Simulation summary

Al6HfLi in Fm-3m, (1 1 0) slab; r2SCAN meta-GGA; γ_surf: 1.21 J m⁻²
Ti7W8 in P42/mnm; revTPSS; theoretical density: 12.40 g/cm3; DOS at the Fermi level: 0.89 per eV per atom
CuAl3As2Se2 in P-4m2, neutral Se vacancy; r2SCAN meta-GGA; net magnetic moment of the vacancy supercell relative to the pristine supercell: 0.00 Bohr magnetons
As2BaCu4 in R-3m, (10-14) slab; DFT (PBEsol); workfunction: 3.65 eV
Ca3CoC4 in C2/m; r2SCAN meta-GGA; theoretical density: 3.11 g/cm3; formation energy with respect to competing phases: 94 meV per atom; E_coh per atom: 5.32 eV atom⁻¹; DOS at the Fermi level: 0.23 per eV per atom
Al7In24N32Y in P1, (1 -1 0) slab; r2SCAN meta-GGA; γ_surf: 1.55 J m⁻²
C3Ti4 in C2/m, (1 0 1) slab; r2SCAN meta-GGA; γ_surf: 2.09 J m⁻²
CoSn23Ge8Te32 in Cm; r2SCAN+rVV10; formation energy from the elements: -0.19 eV atom⁻¹
ordered Ga0.5Al0.5O in R-3m; r2SCAN+rVV10; total magnetic moment per atom: 0.00 μ_B/atom
LiGa3As2Te2 in P-4m2; DD-r2SCANH with spin-orbit coupling; computed band-gap energy: 1.38 eV
BeP2Si in I-42d; r2SCAN meta-GGA; theoretical density: 2.46 g/cm3; formation energy with respect to competing phases: -153 meV per atom; E_coh per atom: 4.26 eV atom⁻¹
B3MnNb in Cmcm; r2SCAN meta-GGA; cell volume per atom: 9.0 Å3/atom